{"compound": "CH3C(CH2)OH* dissociation to CH3C(CH)OH* + H* at the (111) surface of iridium", "method": "RPBE//rev-vdW-DF2", "remark": "not checked against measurements", "reaction energy with each species adsorbed separately [eV]": -0.02}
{"compound": "the reaction CHCHCHCCHC* + O* → CCHCHCCHC* + OH* on Rh(111)", "method": "RPBE//rev-vdW-DF2", "remark": "not checked against measurements", "reaction energy with each species adsorbed separately [eV]": 0.05}
{"compound": "PO* → O* + P* on Al-terminated γ-TiAl(110)", "method": "rev-vdW-DF2", "remark": "not checked against measurements", "reaction energy with each species adsorbed separately [eV]": -1.97}
{"compound": "SiHI(ads) → SiI(ads) + H(ads) on Si-terminated C54-phase TiSi2(111)", "method": "optB88-vdW//rev-vdW-DF2", "remark": "not checked against measurements", "reaction energy with each species adsorbed separately [eV]": 0.10}
{"compound": "CH3C(CH2)(CH3)N* dissociation to CH3C(CH2)CH3* + N* at the (321) surface of molybdenum", "method": "RPBE//rev-vdW-DF2", "remark": "not checked against measurements", "reaction energy with each species adsorbed separately [eV]": -0.60}
{"compound": "amorphous HfO2 with 6.7 OH per 100 Å² of surface", "system": "reaction O-H* + PH2(tBu) → O-PH(tBu)* + H2 (PH2(tBu) = (tert-butyl)phosphine), lateral cell area: 1.19 nm²", "method": "ωB97M-V//r2SCAN+rVV10", "remark": "not checked against measurements; one patch of a glass that a learned potential made; other bonds change too; the gaseous product is hardly bound there", "ΔE, separated reactants → adsorbed products [eV]": 0.76}
{"compound": "the reaction CHCCHCC* → CCHCC* + CH* on Ru(0001)", "method": "optB88-vdW//rev-vdW-DF2", "remark": "not checked against measurements", "reaction energy with each species adsorbed separately [eV]": 0.07}
{"compound": "amorphous SiO2 with 4.1 OH per 100 Å² of surface", "system": "reaction O-H* + Si3H8 → O-SiH(SiH3)2* + H2, lateral cell area: 1.45 nm²", "method": "optB88-vdW//r2SCAN+rVV10", "remark": "not checked against measurements; one patch of a glass that a learned potential made; the slab has a lower form", "ΔE, separated reactants → adsorbed products [eV]": -1.30, "reaction energy between isolated reactants and isolated products [eV]": -1.23, "product desorption energy [eV]": 0.07}
{"compound": "fragmentation of adsorbed CCCCC into CCC and C2 adspecies on Al-terminated RuAl(100)", "method": "optB88-vdW//rev-vdW-DF2", "remark": "not checked against measurements", "reaction energy with each species adsorbed separately [eV]": 0.96}
{"compound": "surface reaction CH2OH_ads → CH2_ads + OH_ads at the Ni/Si-terminated (111) surface of NiSi", "method": "rev-vdW-DF2", "remark": "not checked against measurements", "reaction energy with each species adsorbed separately [eV]": -1.61}
{"compound": "hydroxylated α-Al2O3(1-102), with 4.1 terminal OH and 4.1 bridging OH per nm²", "system": "reaction O-H* + SiMe3(NMe2) → O-SiMe3* + HNMe2 (first ligand exchange), 1.22 nm² slab cell", "method": "HSE06-D3(BJ)//r2SCAN+rVV10", "remark": "not checked against measurements", "ΔE_rxn from the separated reactants to the separated products, at the most favourable site found [eV]": -1.19}
{"compound": "CH3CH2CH2* → CH3CH2CH* + H* on Co/Si-terminated CoSi(100)", "method": "RPBE//rev-vdW-DF2", "remark": "not checked against measurements", "reaction energy with each species adsorbed separately [eV]": 0.40}
{"compound": "bare TiN(100)", "system": "reaction [C6H6N]* + Ru(tmm)(CO)3 → [C6H6N]Ru(tmm)(CO)2* + CO (Ru(tmm)(CO)3 = tricarbonyl(trimethylenemethane)ruthenium) at a full inhibitor layer of aniline (bound by aniline → C6H6N* + ½ H2; 4.5 per nm²), less one molecule per cell,, 1.78 nm² cell", "method": "rev-vdW-DF2//r2SCAN+rVV10", "remark": "not checked against measurements", "ΔE, separated reactants → adsorbed products [eV]": 1.14, "reaction energy between isolated reactants and isolated products [eV]": 1.22}
{"compound": "TaNF_ad → TaF_ad + N_ad on TaN(10-11) (ε phase, N termination)", "method": "r2SCAN+rVV10//rev-vdW-DF2", "remark": "this method puts whole depositions too far uphill", "reaction energy with each species adsorbed separately [eV]": 1.03}
{"compound": "ZnF(a) → Zn(a) + F(a) dissociation step on the W(110) facet", "method": "rev-vdW-DF2", "remark": "this method puts whole depositions too far uphill", "reaction energy with each species adsorbed separately [eV]": -0.27}
{"compound": "H-passivated Si(100)-2×1 with each dimer atom bonded to one H", "system": "reaction [C4H9O3P]H* + MoO2Cl2 → [C4H9O3P]MoO2Cl* + HCl at a full inhibitor layer of butylphosphonic acid (bound by BuPO3H2 + H* → PC4H10O3* + H2; 5.1 per nm²), lateral cell area: 1.18 nm²", "method": "HSE06-D3(BJ)//r2SCAN+rVV10", "remark": "not checked against measurements; a chelated product may be lower", "reaction energy between isolated reactants and isolated products [eV]": 1.60}